Sc$_6$RuGa$_2$ (P$\bar{6}$2m)
functional: r2SCAN
cell volume per atom: 20.7 Å³ per atom

Sr$_2$MgRh$_4$P$_3$ (P$\bar{4}$m2)
functional: r2SCAN
resistivity–mean free path product along the worst axis: 22.0 ×10⁻¹⁶ Ω m²

ScNi$_2$Al$_2$ (P4/nmm)
functional: r2SCAN
number of 3d electrons per scandium atom in filled states: 1.8
DOS-weighted average of E − E$_F$ over occupied Sc 3d states: -2.01 eV
number of 3d electrons per nickel atom in filled states: 8.9
DOS-weighted average of E − E$_F$ over occupied Ni 3d states: -2.18 eV
number of 3p electrons per aluminum atom in filled states: 2.5
DOS-weighted average of E − E$_F$ over occupied Al 3p states: -3.24 eV

C10H16N4Se3 (P21)
functional: r2SCAN
r2SCAN E$_g$ w/o SOC: 2.45 eV

Zn3PAt3 (Pm)
functional: r2SCAN+rVV10
mean Bader atomic volume of zinc: 16.8 Å^3
mean Bader atomic volume of phosphorus: 28.3 Å^3
mean Bader atomic volume of astatine: 46.1 Å^3

CsLiZrBr$_6$ (P$\bar{3}$1c)
functional: r2SCAN+rVV10 shifted to the HSE06 gap
refractive index n (λ → ∞): 1.81
ε$_{inf}$: 3.27
n at 589 nm: 1.87
optical anisotropy Δn in the long-wavelength limit: 0.003
589 nm birefringence: 0.008
Abbe value: 18

Be$_3$(AsO$_4$)$_2$ (C2/c)
functional: r2SCAN
density of states effective mass for electrons: 0.56 m_e
effective conduction band density of states (300 K): 1e+19 cm^-3
energy of the next conduction band above the lowest one: 0.62 eV
m$_h$: 13 m_e
hole density-of-states effective mass: 19 m_e
effective density of states for holes at T = 300 K: 2e+21 cm^-3

RbK2HfI8 (P2/m)
functional: r2SCAN+rVV10
theoretical E$_{gap}$: 0.00 eV

C$_{14}$H$_{36}$Cd$_2$Cl$_8$N$_6$ (P$\bar{1}$)
functional: r2SCAN+rVV10 shifted to the HSE06 gap
n(589 nm) at 40° from the a axis: 1.65
refractive index at 589 nm in a direction 25° from the b axis: 1.65
RI at 589 nm (43° from the c axis): 1.66

Na$_3$Rh$_3$TiS$_8$ (R$\bar{3}$m)
functional: r2SCAN
theoretical direct band gap: 0.73 eV

Ce$_3$Sb$_2$N$_2$ (C2/m)
functional: r2SCAN
VB1–VB2 splitting: 0.18 eV

Cs$_2$Pm$_2$ZrS$_6$ (C2/m)
functional: r2SCAN+rVV10
electron effective mass along b: 0.41 m_e
m$_e$* at 18° from [101]: 0.83 m_e
m$_e$* at 6° from [10$\bar{1}$]: 1.9 m_e

paraelectric lithium metatantalate
functional: r2SCAN
VB1–VB2 splitting: 0.00 eV

YTiNbO$_6$ (P2$_1$/c)
functional: HSE06
theoretical E$_{gap}$: 4.95 eV

Mn$_2$Pd$_8$As (P4/mmm)
functional: r2SCAN
number of 3d electrons per manganese atom in filled states: 5.4
DOS-weighted average of E − E$_F$ over occupied Mn 3d states: -2.91 eV
number of 4d electrons per palladium atom in filled states: 9.3
DOS-weighted average of E − E$_F$ over occupied Pd 4d states: -2.75 eV
number of 4s electrons per arsenic atom in filled states: 1.6
DOS-weighted average of E − E$_F$ over occupied As 4s states: -12.27 eV

InCrCl$_4$ (C2/c)
functional: r2SCAN + spin-orbit coupling
magnetic anisotropy energy density: 0.0018 MJ/m³
MCA energy: 0.0017 meV per magnetic atom
spin magnetisation: 0.22 T

Sc$_2$NbRu$_5$Si$_2$ (P4/mbm)
functional: r2SCAN
bulk modulus: 212 GPa

Hf$_2$N$_2$S (P$\bar{3}$m1)
functional: r2SCAN
mean atoms-in-molecules (AIM) charge on Hf: 2.40 e
mean atoms-in-molecules (AIM) charge on N: -1.74 e
mean atoms-in-molecules (AIM) charge on S: -1.32 e

Cs$_2$PbBr$_2$F$_2$ (I4/mmm)
functional: r2SCAN shifted to the HSE06 gap + spin-orbit coupling
ordinary-ray index of refraction at a wavelength of 589 nm: 1.80
n$_c$(589 nm): 2.03

MgPd$_2$CuGa$_2$ (P$\bar{3}$m1)
functional: r2SCAN
interband ε$_2$ at 3 eV: 8.8
interband ε$_2$ at 5 eV: 6.7

RhPd3Pt4 (I4/mmm)
functional: r2SCAN + spin-orbit coupling
magnetic anisotropy energy density: 6.38 MJ/m³
MCA energy: 2.4 meV per magnetic atom
magnetocrystalline anisotropy field μ₀H_A: 42 T
dimensionless magnetic hardness (κ): 7.47
BH_max limit: 29 kJ/m³
spin magnetisation: 0.38 T

sodium metaantimonite (NaSbO$_2$) (C2/c)
functional: r2SCAN
density of states effective mass for electrons: 0.45 m_e
effective conduction band density of states (300 K): 7.6e+18 cm^-3
energy of the next conduction band above the lowest one: 1.59 eV
m$_h$: 1.3 m_e
hole density-of-states effective mass: 2.3 m_e
effective density of states for holes at T = 300 K: 8.5e+19 cm^-3

TlPmCdCl$_6$ (P$\bar{3}$1c)
functional: HSE06
remark: 4f levels left out
theoretical direct band gap: 4.57 eV
theoretical band-gap energy (incl. SOC): 4.54 eV
theoretical SOC-corrected minimum direct gap: 4.54 eV

KScCu$_2$P$_2$ (P$\bar{3}$m1)
functional: r2SCAN
interband ε$_2$ at 3 eV: 13
interband ε$_2$ at 5 eV: 5.9